Simulation summary

crystal & case & theory & remark & result \\
\hline
the gas-phase reaction CoF2 → CoF + F & - & PBE0-D3(BJ) & - & enthalpy change for the reaction at 298 K 521.8 kJ mol⁻¹; Δ_rS(298 K, 1 bar) 130 J/(mol K) \\
gas-phase reaction SiI(CH3)3 → C2H6 + SiICH3 & - & CCSD(T)//PBE0-D3(BJ) & not checked against measurements & enthalpy change for the reaction at 298 K 238.9 kJ mol⁻¹ \\
the gas-phase reaction Ta(iBu)F4 → TaHF4 + Me2C=CH2 & - & PBE0-D3(BJ) & not checked against measurements & ΔH(298 K) of reaction 130.3 kJ mol⁻¹; entropy change of the reaction at 298 K and 1 bar 163 J/(mol K) \\
gas-phase formation of W(SiH3)Br4 and HBr from WBr5 and SiH4 by silylation & - & PBE0-D3(BJ)//ωB97X-D3(BJ) & not checked against measurements; strong spin-orbit coupling is left out & molar reaction enthalpy Δ_rH at T = 298 K 62.6 kJ mol⁻¹ \\
the gas-phase reaction TiCp2Me2 + SiH4 → TiCp2HMe + SiH3Me & - & r²SCAN-D4//PBE0-D3(BJ) & not checked against measurements & ΔH(298 K) of reaction -28.0 kJ mol⁻¹ \\
gas-phase reaction Si(nBu)F3 → SiHF3 + C4H8 & C4H8: 1-butene & CCSD(T)//PBE0-D3(BJ) & not checked against measurements & ΔH(298 K) of reaction 129.8 kJ mol⁻¹ \\
gas-phase reaction Al(C2H5)2I → Al(C2H5)I + C2H5 & - & RPBE//PBE0-D3(BJ) & not checked against measurements & enthalpy change for the reaction at 298 K 264.5 kJ mol⁻¹ \\
exchange reaction ZrF4(g) + AlI3(g) → ZrF3I(g) + AlFI2(g) & - & PBE0-D3(BJ)//ωB97X-D3(BJ) & not checked against measurements & molar reaction enthalpy Δ_rH at T = 298 K 9.7 kJ mol⁻¹ \\